Simulation summary

monoclinic molybdenum diphosphide (MoP2) [C2/m] by r²SCAN -> volume 14.6 Å³/atom
tetragonal beryllium sulfide (BeS) [P42/mnm] by HSE -> volume 15.0 Å³/atom
tetragonal CaRu2GeAs [I4mm], +0.5% (100) biaxial strain by HSE -> volume 17.9 Å³/atom
tetragonal MgGa2Te4 [I-4] by GGA-PBEsol -> volume 31.4 Å³/atom
cubic MgZn3S4 [P-43m] by MACE-MPA-0+D3(BJ) (machine-learned potential) -> volume 20.2 Å³/atom
MgZn5O6 [P-3m1], +1% uniaxial strain along [0001] by GGA-PBEsol -> volume 9.7 Å³/atom
rhombohedral SrBi2SnO6 [R3] by MACE-MPA-0 (machine-learned potential) -> volume 16.1 Å³/atom
rhombohedral Zr3Nb3Ir2 [R32] by r²SCAN -> volume 18.3 Å³/atom